Simulation summary

Within DFT (r2SCAN), tetragonal Cu1 Rh1 Ti1 in #107 is found to have a modulus of elasticity in shear of 54.6 GPa, an E of 149 GPa, a Poisson ratio (ν) of 0.37, a density of 8.63 g/cm3, an incompressibility K of 186 GPa and a universal anisotropy index A^U of 5.9. orthorhombic Pd1 Pt3 V2 in #65 was studied in DFT (r2SCAN), where its D(E_F) equals 0.90 per eV per atom.